Calculated properties

Compound & System & Method & Remark & Result \\
\hline
bare monoclinic ZrO2(-111) & ordered monolayer of the phosphonic acid C6H2F5O3P (R-PO(OH)2 → RPO3H* + H*, R = pentafluorophenyl, H* on a surface anion), 2.25 molecules per nm², 1 per cell & r²SCAN+rVV10 on rev-vdW-DF2 geometries & not checked against measurements; protons moved, so the layer isn't quite the equation's product & reaction energy per molecule relative to the uncoated surface and gas-phase molecules (negative = favorable) -4.14 eV \\
clean AlN(10$\bar{1}$0) surface & ordered monolayer of the carboxylic acid C8H8O2 (R-COOH → RCOO* + H*, R = benzyl, H* on a surface anion), 4.32 molecules per square nanometre, with 2 in the computational cell & rev-vdW-DF2 & not checked against measurements & reaction energy per molecule relative to the uncoated surface and gas-phase molecules (negative = favorable) -4.36 eV; areal reaction energy ΔE/A (uncoated surface and gas as reference, ΔE < 0 favorable) -18.8 eV/nm² \\
clean RuAl(110) surface & ordered monolayer of the carboxylic acid C5H10O2 (R-COOH → RCOO* + ½ H2, R = butyl), 3.19 molecules per square nanometre, with 2 in the computational cell & optB88-vdW on rev-vdW-DF2 geometries & not checked against measurements; r2SCAN+rVV10's magnetism here may be an artefact & reaction energy per molecule relative to the uncoated surface and gas-phase molecules (negative = favorable) -1.88 eV \\
bare GaN(10-10) & ordered monolayer of the thiol C7H8S (R-SH → RS* + H*, R = benzyl, H* on a surface anion), 2.43 molecules per nm², 2 per cell & rev-vdW-DF2 & not checked against measurements & reaction energy per molecule relative to the uncoated surface and gas-phase molecules (negative = favorable) -3.16 eV; areal reaction energy ΔE/A (uncoated surface and gas as reference, ΔE < 0 favorable) -7.7 eV/nm² \\
Si(111), with one OH on each top Si atom & ordered monolayer of the aminosilane C22H49NSi (O-H* + R-SiMe2(NMe2) → O-SiMe2R* + HNMe2, R = octadecyl), 2.61 molecules per square nanometre, with 1 in the computational cell & optB88-vdW on rev-vdW-DF2 geometries & not checked against measurements & reaction energy per molecule relative to the uncoated surface and gas-phase molecules (negative = favorable) -2.80 eV \\
bare Pt(111) & ordered monolayer of the thiol C12H23F3S (R-SH → RS* + ½ H2, R = 12,12,12-trifluorododecyl), 5 molecules per nm², 1 per cell & r²SCAN+rVV10 on rev-vdW-DF2 geometries & not checked against measurements & reaction energy per molecule relative to the uncoated surface and gas-phase molecules (negative = favorable) -2.55 eV; work function of the bare surface 5.84 eV \\
clean iridium (111) surface & ordered monolayer of the carboxylic acid C12H22O2 (R-COOH → RCOO* + ½ H2, R = undec-10-enyl), 3.93 molecules per square nanometre, with 1 in the computational cell & BEEF-vdW on rev-vdW-DF2 geometries & not checked against measurements; a thicker slab probably binds a little more strongly & reaction energy per molecule relative to the uncoated surface and gas-phase molecules (negative = favorable) -1.17 eV \\
rutile SnO$_2$, clean (110) surface & ordered monolayer of the thiol C6HF5S (R-SH → RS* + H*, R = pentafluorophenyl, H* on a surface anion), 2.33 molecules per square nanometre, with 1 in the computational cell & BEEF-vdW on rev-vdW-DF2 geometries & not checked against measurements; sensitive to the slab's thickness & reaction energy per molecule relative to the uncoated surface and gas-phase molecules (negative = favorable) -1.90 eV \\
clean NiAl(110) surface & ordered monolayer of the carboxylic acid C12H24O2 (R-COOH → RCOO* + ½ H2, R = undecyl), 3.46 molecules per square nanometre, with 2 in the computational cell & r²SCAN+rVV10 on rev-vdW-DF2 geometries & not checked against measurements & reaction energy per molecule relative to the uncoated surface and gas-phase molecules (negative = favorable) -2.29 eV; work function of the bare surface 4.86 eV \\
bare (1$\bar{1}$02) surface of α-Al$_2$O$_3$ & ordered monolayer of the alcohol C10H5F17O (R-OH → RO* + H*, R = 1H,1H,2H,2H-perfluorodecyl, H* on a surface anion), 2.74 molecules per square nanometre, with 2 in the computational cell & optB88-vdW on rev-vdW-DF2 geometries & not checked against measurements & reaction energy per molecule relative to the uncoated surface and gas-phase molecules (negative = favorable) -2.96 eV \\
bare Al(111) & ordered monolayer of the alkyne C8H6 (R-C≡CH → RCC* + ½ H2, R = phenyl), 4.15 molecules per nm², 2 per cell & rev-vdW-DF2 & not checked against measurements; a thicker slab binds a little more weakly & reaction energy per molecule relative to the uncoated surface and gas-phase molecules (negative = favorable) -1.01 eV; areal reaction energy ΔE/A (uncoated surface and gas as reference, ΔE < 0 favorable) -4.2 eV/nm² \\
clean monoclinic HfO$_2$(001) & ordered monolayer of the sulfonic acid C10H5F17O3S (R-SO3H → RSO3* + H*, R = 1H,1H,2H,2H-perfluorodecyl, H* on a surface anion), 1.9 molecules per square nanometre, with 1 in the computational cell & optB88-vdW on rev-vdW-DF2 geometries & not checked against measurements; the surface may rebuild to a lower form; includes a rearrangement of the surface & reaction energy per molecule relative to the uncoated surface and gas-phase molecules (negative = favorable) -4.37 eV \\